First-principles data

At the r2SCAN (on a learned potential's structures, which DFT didn't relax again where its forces were small, with any size correction from that potential's own relaxations) level, 6H-perovskite Ba3MgSb2O9 shows an O vacancy migration barrier of 2.04 eV.

According to r2SCAN (on a learned potential's structures, which DFT didn't relax again where its forces were small, with any size correction from that potential's own relaxations), spinel ZnSc2O4 (ion: O, by: vacancy, directions: 1) has an O vacancy migration barrier of 1.79 eV.

According to r2SCAN+U (on a learned potential's structures, which DFT didn't relax again where its forces were small, with any size correction from that potential's own relaxations), La2CeO4S (space group R-3m, rhombohedral) (ion: O, by: vacancy, directions: 1) has an O vacancy migration barrier of 0.28 eV.

At the r2SCAN (on a learned potential's structures, which DFT didn't relax again where its forces were small, with any size correction from that potential's own relaxations) level, spinel cadmium gallate (space group Fd-3m, cubic) (ion: O, by: vacancy, directions: 1) shows an O vacancy migration barrier of 0.39 eV.